DFT results

## monoclinic PbSCl (#12)
r2SCAN+rVV10 results
formation energy per atom: -0.92 eV per atom

## orthorhombic SrAg3Al2 (#63)
r2SCAN results
formation energy per atom: -0.28 eV per atom

## tetragonal SrMgIr2Si (#129)
r2SCAN results
formation energy per atom: -0.71 eV per atom

## cubic CmTc2O8 (#225)
r2SCAN results
formation energy per atom: -1.98 eV per atom

## monoclinic RbPu3F10 (#12)
r2SCAN+U results
formation energy per atom: -4.01 eV per atom

## V5Cr4Fe (P4/mmm)
r2SCAN results
formation energy per atom: -0.02 eV per atom

## monoclinic KCuSeBr6 (#5)
r2SCAN+rVV10 results
formation energy per atom: -0.56 eV per atom

## KPuGe2Br8 (P-1)
r2SCAN+rVV10 results
formation energy per atom: -1.21 eV per atom

## BaSr3Ag (Cm)
r2SCAN results
formation energy per atom: -0.12 eV per atom

## La4CuGe8 (Pmm2)
r2SCAN results
formation energy per atom: -0.66 eV per atom

## rhombohedral MgSn3Se4 (#166)
r2SCAN+rVV10 results
formation energy per atom: -0.65 eV per atom

## trigonal In2CrTe4 (#164)
r2SCAN+rVV10 results
formation energy per atom: -0.40 eV per atom

## BaNiO3-type BaTiSe3
r2SCAN+rVV10 results
formation energy per atom: -1.77 eV per atom

## Ag5In3 (Cmmm)
r2SCAN results
formation energy per atom: -0.02 eV per atom

## CsKNaI3 (P21/m)
r2SCAN+rVV10 results
formation energy per atom: -1.59 eV per atom

## Rb4Hg3Cl10 (I4/mmm)
r2SCAN+rVV10 results
formation energy per atom: -1.54 eV per atom